DFT results

Within RPBE + a Boltzmann size-effect model, CsCl-type LiAg (space group Pm-3m) (averaged over orientations, single crystal with fully diffuse surfaces) (remark: not checked against measurements; its bulk resistivity comes from a calculation that missed its lab check) is found to have an electrical resistivity at T = 295 K for a square cross-section interconnect line with 5 nm width of 28.5 μΩ cm, an electrical resistivity at T = 295 K for a square cross-section interconnect line with 10 nm width of 17.9 μΩ cm, an electrical resistivity at T = 295 K for a square cross-section interconnect line with 20 nm width of 12.5 μΩ cm and an electrical resistivity at T = 295 K for a square cross-section interconnect line with 50 nm width of 9.27 μΩ cm.
Within r²SCAN + a Boltzmann size-effect model, C49 HfSi2 (space group Cmcm) ((111) single crystal, in-plane transport perpendicular to [10-1], fully diffuse surface scattering (p = 0)) (remark: not checked against measurements; its bulk resistivity comes from a calculation that missed its lab check) is found to have an electrical resistivity at T = 295 K for a square cross-section interconnect line with 5 nm width of 128 μΩ cm, an electrical resistivity at T = 295 K for a square cross-section interconnect line with 10 nm width of 81.7 μΩ cm and an electrical resistivity at T = 295 K for a square cross-section interconnect line with 20 nm width of 58.1 μΩ cm.
tetragonal CdPt (space group P4/mmm) (no grain boundaries, completely diffuse surface scattering, orientation average) was studied in r²SCAN + spin-orbit coupling + a Boltzmann size-effect model (remark: not checked against measurements; its bulk resistivity comes from a calculation that missed its lab check), where its electrical resistivity at T = 295 K for a square cross-section interconnect line with 5 nm width equals 27.4 μΩ cm, its electrical resistivity at T = 295 K for a square cross-section interconnect line with 10 nm width equals 16.1 μΩ cm, its electrical resistivity at T = 295 K for a square cross-section interconnect line with 20 nm width equals 10.2 μΩ cm and its electrical resistivity at T = 295 K for a square cross-section interconnect line with 50 nm width equals 6.66 μΩ cm.
Within r²SCAN + a Boltzmann size-effect model, cubic AlPd (space group P2_13) (single-crystalline, (110) top surface, I ∥ [001], specularity parameter p = 0 at all surfaces) (remark: not checked against measurements; its bulk resistivity comes from a calculation that missed its lab check; leaves out conduction by topological surface states) is found to have an electrical resistivity at T = 295 K for a square cross-section interconnect line with 5 nm width of 47.4 μΩ cm, an electrical resistivity at T = 295 K for a square cross-section interconnect line with 10 nm width of 31.4 μΩ cm and an electrical resistivity at T = 295 K for a square cross-section interconnect line with 20 nm width of 22.5 μΩ cm.
beta-AlLi (space group Fd-3m) (no grain boundaries, completely diffuse surface scattering, orientation average) was studied in r²SCAN + a Boltzmann size-effect model (remark: not checked against measurements; its bulk resistivity comes from a calculation that missed its lab check), where its electrical resistivity at T = 295 K for a square cross-section interconnect line with 5 nm width equals 126 μΩ cm, its electrical resistivity at T = 295 K for a square cross-section interconnect line with 10 nm width equals 83.1 μΩ cm, its electrical resistivity at T = 295 K for a square cross-section interconnect line with 20 nm width equals 60.8 μΩ cm and its electrical resistivity at T = 295 K for a square cross-section interconnect line with 50 nm width equals 47.1 μΩ cm.
fluorite-type CoSi2 ((111) single crystal, in-plane transport perpendicular to [10-1], fully diffuse surface scattering (p = 0)) was studied in r²SCAN + a Boltzmann size-effect model (remark: not checked against measurements; its bulk resistivity comes from a calculation that missed its lab check), where its electrical resistivity at T = 295 K for a square cross-section interconnect line with 5 nm width equals 27.3 μΩ cm, its electrical resistivity at T = 295 K for a square cross-section interconnect line with 10 nm width equals 17.8 μΩ cm and its electrical resistivity at T = 295 K for a square cross-section interconnect line with 20 nm width equals 13.1 μΩ cm.
Within PBEsol + a Boltzmann size-effect model, cubic InHfCu2 (space group Fm-3m) (no grain boundaries, completely diffuse surface scattering, orientation average) (remark: not checked against measurements; its bulk resistivity comes from a calculation that missed its lab check) is found to have an electrical resistivity at T = 295 K for a square cross-section interconnect line with 5 nm width of 37.2 μΩ cm, an electrical resistivity at T = 295 K for a square cross-section interconnect line with 10 nm width of 24.6 μΩ cm, an electrical resistivity at T = 295 K for a square cross-section interconnect line with 20 nm width of 18.4 μΩ cm and an electrical resistivity at T = 295 K for a square cross-section interconnect line with 50 nm width of 14.8 μΩ cm.
Within PBEsol + a Boltzmann size-effect model, L12 TaIr3 (space group Pm-3m) (averaged over orientations, single crystal with fully diffuse surfaces) (remark: not checked against measurements; its bulk resistivity comes from a calculation that missed its lab check) is found to have an electrical resistivity at T = 295 K for a square cross-section interconnect line with 5 nm width of 33.3 μΩ cm, an electrical resistivity at T = 295 K for a square cross-section interconnect line with 10 nm width of 20.8 μΩ cm, an electrical resistivity at T = 295 K for a square cross-section interconnect line with 20 nm width of 14.4 μΩ cm and an electrical resistivity at T = 295 K for a square cross-section interconnect line with 50 nm width of 10.4 μΩ cm.
Within r²SCAN + a Boltzmann size-effect model, Li (space group Fm-3m) ((111) top surface, current along [10-1], single crystal with fully diffuse surfaces) (remark: not checked against measurements) is found to have an electrical resistivity at T = 295 K for a square cross-section interconnect line with 5 nm width of 26.3 μΩ cm, an electrical resistivity at T = 295 K for a square cross-section interconnect line with 10 nm width of 17.7 μΩ cm and an electrical resistivity at T = 295 K for a square cross-section interconnect line with 20 nm width of 13.2 μΩ cm.
Within r²SCAN + a Boltzmann size-effect model, orthorhombic AgCa (space group Cmcm) (single-crystalline, (110) top surface, I ∥ [001], specularity parameter p = 0 at all surfaces) (remark: not checked against measurements; its bulk resistivity comes from a calculation that missed its lab check) is found to have an electrical resistivity at T = 295 K for a square cross-section interconnect line with 5 nm width of 21.1 μΩ cm, an electrical resistivity at T = 295 K for a square cross-section interconnect line with 10 nm width of 14.6 μΩ cm and an electrical resistivity at T = 295 K for a square cross-section interconnect line with 20 nm width of 11.1 μΩ cm.
Within PBEsol + a Boltzmann size-effect model, hcp Ti (single-crystalline, (11-20) top surface, I ∥ [0001], specularity parameter p = 0 at all surfaces) (remark: not checked against measurements; the lattice has imaginary phonons at 295 K in one or more functionals) is found to have an electrical resistivity at T = 295 K for a square cross-section interconnect line with 5 nm width of 70.6 μΩ cm, an electrical resistivity at T = 295 K for a square cross-section interconnect line with 10 nm width of 58.5 μΩ cm and an electrical resistivity at T = 295 K for a square cross-section interconnect line with 20 nm width of 52.7 μΩ cm.
Within r²SCAN + a Boltzmann size-effect model, ZrNi2Si2 (space group I4/mmm) (averaged over orientations, single crystal with fully diffuse surfaces) (remark: not checked against measurements; its bulk resistivity comes from a calculation that missed its lab check) is found to have an electrical resistivity at T = 295 K for a square cross-section interconnect line with 5 nm width of 33.9 μΩ cm, an electrical resistivity at T = 295 K for a square cross-section interconnect line with 10 nm width of 23.5 μΩ cm, an electrical resistivity at T = 295 K for a square cross-section interconnect line with 20 nm width of 18.3 μΩ cm and an electrical resistivity at T = 295 K for a square cross-section interconnect line with 50 nm width of 15.2 μΩ cm.